Simulation summary

Q: What does HSE06 hybrid DFT give for Sr3Co(CN)3 [P6_3/m]?
A: The calculated band gap is 1.69 eV.

Q: What does HSE06 hybrid DFT give for Sr2AlSbO6 [I4/m]?
A: The formation energy is -2.59 eV per atom.

Q: What does HSE06 hybrid DFT give for Gd3CuO6 (gadolinium copper oxide) [P-1]?
A: The calculated band gap is 2.15 eV.

Q: What does r2SCAN+rVV10 give for a (31-1) slab of Mg2Sn2As3P [C2]?
A: The surface energy σ is 0.81 J m⁻².

Q: What does r2SCAN meta-GGA give for the Ir-Au compound IrAu7 [Fm-3m]?
A: The shear modulus μ is 19 GPa and the elastic modulus (E) is 55 GPa.

Q: What does r2SCAN meta-GGA give for the (203) surface of Sc3GaS [Pnma]?
A: The surface energy σ is 1.25 J m⁻².

Q: What does HSEsol give for WSb14O24 [P1]?
A: The total magnetic moment per atom is 0.00 Bohr magnetons per atom.

Q: What does derived from AMSET without the carriers' screening of phonons (r2SCAN's bands fitted to HSE06's, with spin-orbit coupling), and from the phonons' Boltzmann equation (r2SCAN+rVV10) give for Rb2Sn2O3 [I213]?
A: The peak n-type ZT at 900 K with the lattice thermal conductivity scaled from 300 K is 0.741.

Task: estimate the Slack's formula on r2SCAN's elastic constants result for CdAl4As4S [R3m].
Answer: lattice thermal conductivity estimated with the Slack equation at 300 K 6.2 W m⁻¹ K⁻¹

Task: estimate the r2SCAN meta-GGA result for Ta4NbGe3 (tantalum niobium germanide) [I4/mcm].
Answer: average volume per atom 16.5 Å³ per atom

Task: estimate the derived from AMSET without the carriers' screening of phonons (r2SCAN's bands fitted to HSE06's, with spin-orbit coupling), and from the phonons' Boltzmann equation (r2SCAN+rVV10) result for K2Sb4S7 [C2/c].
Answer: peak n-type ZT at 600 K with the lattice thermal conductivity scaled from 300 K 0.543

Task: estimate the PBE0 result for B2 BaS.
Answer: calculated lowest direct bandgap 3.22 eV, calculated E_g^SOC 3.13 eV, volumetric mass density 5.04 g/cm^3 and formation energy with respect to competing phases 207 meV/atom
Measurements on BaS (Fm-3m) find a density of 4.25 g/cm³ (given as specific gravity). Measurements on BaS (NaCl structure, Fm-3m) find a smallest direct gap of 3.94 eV (2 K, at X) and a band gap of 3.81 eV (2 K, indirect, X-Gamma).